## NbCoP (space group Pnma), (100) surface, 12.1 Å film
DFT-PBEsol results
D(E) averaged from about 0.2 eV below to about 0.2 eV above EF: 0.918 states/eV per atom

## Zr2InAl (space group I-4m2), (100) surface, 10.4 Å film
TM results
workfunction: 3.9 eV

## Mn2Zn5Ga (space group Pbam), Hg substituting for Ga, 1 in 4
hybrid DFT (HSE06) results
remark: doubtful: it includes the strain energy of another functional's geometry
substitutional energy: 0.5 eV

## KLaIn2Cl6 (space group R3), neutral H_i, 30-atom cell, from the pure elements
DFT (r2SCAN) results
E_f: 1.4 eV